Computed values

Compound  Method  Remark  Thermochemical reaction threshold ΔE(0 K) [eV]
the gas-phase dissociative ionization e⁻ + InFCl2 → InFCl⁺ + Cl + 2 e⁻  r2SCAN-D4//ωB97X-D3(BJ)  not checked against measurements  12.19
gas-phase EI fragmentation pathway SiF3(NCO) + e⁻ → SiF2(NCO) + F⁺ + 2e⁻  r2SCAN-D4//ωB97X-D3(BJ)  not checked against measurements  24.35
gas-phase dissociative ionization e⁻ + Ru(EtCp)Et → RuEt + EtCp⁺ + 2 e⁻  ωB97M-V//ωB97X-D3(BJ)  not checked against measurements; a species has a lower, rearranged form; a ground state's spin is unsure  12.18
the gas-phase dissociative ionization e⁻ + Ga(NHMe) → Ga + NHMe⁺ (rearranged) + 2 e⁻  B2GP-PLYP-D3(BJ)//ωB97X-D3(BJ)  not checked against measurements  9.35
dissociative electron ionisation of an isolated SnH2F molecule into SnHF⁺, atomic hydrogen and 2 outgoing electrons  B2GP-PLYP-D3(BJ)//ωB97X-D3(BJ)  not checked against measurements  10.77
I atom elimination from RhI4 upon gas-phase electron capture to leave the RhI3⁻ anion  ωB97M-V//ωB97X-D3(BJ)  not checked against measurements; unsure, as CCSD(T) disagrees; a ground state's spin is unsure  -2.85
the gas-phase dissociative electron attachment e⁻ + BaCl → Ba + Cl⁻  ωB97M-V//ωB97X-D3(BJ)  not checked against measurements  0.96
gas-phase dissociative ionization e⁻ + InMe(NEtMe) → InMe⁺ + NEtMe + 2 e⁻  CCSD(T)//ωB97X-D3(BJ)  not checked against measurements  8.51
the gas-phase dissociative ionization e⁻ + SbH2F → SbHF + H⁺ + 2 e⁻  ωB97M-V//ωB97X-D3(BJ)  not checked against measurements  16.17
capture of a free electron by vapor-phase GeF(OH)3 with dissociation to GeF(OH)2⁻ + OH  ωB97M-V//ωB97X-D3(BJ)  not checked against measurements  1.45
dissociative electron ionisation of an isolated SnClBr3 molecule into SnBr3⁺, atomic chlorine and 2 outgoing electrons  ωB97M-V//ωB97X-D3(BJ)  not checked against measurements  11.75
Cl⁻ + ZrClBr⁺ ion-pair channel of gas-phase ZrCl2Br under electron impact  ωB97M-V//ωB97X-D3(BJ)  not checked against measurements  8.84